Simulation summary

* 4H-SiC (P63mc) doped with 7.6×10²⁰ cm⁻³ Se (1.56% of the Si sublattice), periodic array of neutral dopants, site beside 4 C (quasi-cubic), at the undoped r2SCAN lattice, site symmetry 3m: DFT-r2SCAN (remark: not checked against measurements; another form is close in energy, and other methods may prefer it) (c − c₀)/c₀ expected on cell optimisation 0.109 %, in-plane lattice strain (⊥ c) on relaxing the cell 0.297 %, linear lattice strain per unit dopant concentration 3.10 Å^3, computed strain-induced band-gap shift (dopant lattice strain only) 0.010 eV
* rutile GeO2 (P42/mnm) doped with Ce on 2.08% of the Ge sites (7.5×10²⁰ cm⁻³), periodic array of neutral dopants, at the undoped r2SCAN lattice, site symmetry mmm: DFT-r2SCAN (remark: not checked against measurements; another form is close in energy, and other methods may prefer it) (c − c₀)/c₀ expected on cell optimisation 0.545 %, in-plane lattice strain (⊥ c) on relaxing the cell 0.413 %, linear lattice strain per unit dopant concentration 6.12 Å^3, computed strain-induced band-gap shift (dopant lattice strain only) -0.194 eV